First-principles data

formula	symmetry	system	theory	remark	result
wurtzite GaN	P63mc	S on N's site, charge +1, no free-carrier scattering, 1e20 defects/cm³	r²SCAN + T-matrix and Boltzmann transport	this method missed its lab check on dopants that give free carriers; the defect's scattering is probably a little low	κ_L (⊥ c, 300 K) 161 W m⁻¹ K⁻¹; lattice thermal conductivity along the c axis at 300 K 162 W m⁻¹ K⁻¹
α-Al2O3	R-3c	Mg on Al's site, charge -1, no free-carrier scattering, 1e20 defects/cm³, averaged over directions	PBEsol (partly with r²SCAN force constants) + T-matrix and Boltzmann transport	the same calculation in r2SCAN missed its lab check on dopants that give free carriers	lattice thermal conductivity κ_L at 300 K in the mass-only approximation for defect scattering 36.4 W m⁻¹ K⁻¹
zinc-blende GeSi	-	Si-site Ca, ordered model, charge -2, Ca relaxed off the site, no free-carrier scattering	HSE06 (partly with r²SCAN force constants) + T-matrix and Boltzmann transport	the same calculation in r2SCAN missed its lab check on dopants that give free carriers; rough, as it's largely extrapolated to long waves; from a small supercell, whose images affect the defect strongly; the real, disordered material conducts heat much less well	phonon thermal conductivity at 300 K and a defect density of 1 × 10²¹ cm⁻³ 11.7 W m⁻¹ K⁻¹
rutile GeO₂	P4₂/mnm	O-site S, neutral, 1e20 defects/cm³, averaged over directions	r²SCAN + T-matrix and Boltzmann transport	this method missed its lab check	lattice thermal conductivity at 300 K with a boundary scattering length of 20 nm 13.4 W m⁻¹ K⁻¹; lattice thermal conductivity at 300 K with a boundary scattering length of 100 nm 22.8 W m⁻¹ K⁻¹; lattice thermal conductivity at 300 K with a boundary scattering length of 1000 nm 33.6 W m⁻¹ K⁻¹
ZnInGaO4	R3m	V on In's site, ordered model, charge +2, no free-carrier scattering, averaged over directions	HSE06 (partly with r²SCAN force constants) + T-matrix and Boltzmann transport	the same calculation in r2SCAN missed its lab check on dopants that give free carriers; the defect's scattering is probably a little low; the change in the bonds probably reaches beyond the atoms calculated; the real, disordered material conducts heat much less well	κ_L at 300 K with 1 × 10¹⁷ defects/cm³ 25.4 W m⁻¹ K⁻¹; lattice thermal conductivity at 300 K for a defect concentration of 1 × 10¹⁸ cm⁻³ 25.2 W m⁻¹ K⁻¹; k_L (300 K, defect conc. 1e19 cm⁻³) 24.0 W m⁻¹ K⁻¹; phonon thermal conductivity at 300 K and a defect density of 1 × 10²⁰ cm⁻³ 18.4 W m⁻¹ K⁻¹; phonon thermal conductivity at 300 K and a defect density of 1 × 10²¹ cm⁻³ 9.39 W m⁻¹ K⁻¹
MgO	Fm3̄m	O-site S, neutral	HSE06 (partly with r²SCAN force constants) + T-matrix and Boltzmann transport	the same calculation in r2SCAN missed its lab check	κ_L at 300 K with 1 × 10¹⁷ defects/cm³ 54.8 W m⁻¹ K⁻¹; lattice thermal conductivity at 300 K for a defect concentration of 1 × 10¹⁸ cm⁻³ 54.7 W m⁻¹ K⁻¹; k_L (300 K, defect conc. 1e19 cm⁻³) 53.0 W m⁻¹ K⁻¹; phonon thermal conductivity at 300 K and a defect density of 1 × 10²⁰ cm⁻³ 43.2 W m⁻¹ K⁻¹; phonon thermal conductivity at 300 K and a defect density of 1 × 10²¹ cm⁻³ 25.0 W m⁻¹ K⁻¹
diamond (C)	-	K substitutional, charge +1, 2 unpaired electrons, no free-carrier scattering	PBEsol (partly with r²SCAN force constants) + T-matrix and Boltzmann transport	the same calculation in r2SCAN missed its lab check on dopants that give free carriers; leaves out scattering by the defect's spin or reorientation; rough, as it's largely extrapolated to long waves; from a small supercell, whose images affect the defect strongly; rough, as it relaxed to another structure than r2SCAN's; that move may be an artifact of one k-point; rough, as its distortion may be an artifact of one k-point	phonon thermal conductivity at 300 K and a defect density of 1 × 10²¹ cm⁻³ 159 W m⁻¹ K⁻¹
diamond-cubic Ge	-	Zr substitutional, neutral, Zr relaxed off the site, 1e20 defects/cm³	r²SCAN + T-matrix and Boltzmann transport	this method missed its lab check	lattice thermal conductivity κ_L at 300 K in the mass-only approximation for defect scattering 58.9 W m⁻¹ K⁻¹; lattice thermal conductivity at 300 K with defect scattering from force-constant changes only 29.0 W m⁻¹ K⁻¹